{"compound": "amorphous InGaZnO4 of low density (5.24 g/cm³)", "system": "O atom (bonded to 1 In, 1 Ga and 1 Zn; 2.56 Å from the defect) at an O vacancy holding one H (charge -1; as H on metal; the missing O was bonded to 1 In, 2 Ga and 1 Zn; nearest metals Zn at 1.6 Å, In at 2.0 Å, Ga at 2.3 Å, In at 3.2 Å and Ga at 3.4 Å)", "method": "DFT-r2SCAN", "remark": "not checked against measurements; a learned potential made the glass; it may ionize in a larger cell; metals trap two of the electrons, and in HSE06 such forms are almost never as stable as charge +1; without the cell's charged background, about 0.2 eV higher per unit of positive charge; with the core hole its sign may differ", "initial-state O 1s binding-energy shift (relative to its element's mean in the defect-free film) [eV]": -0.07, "initial-state O 1s binding-energy shift (relative to the same atom without the defect) [eV]": 0.45}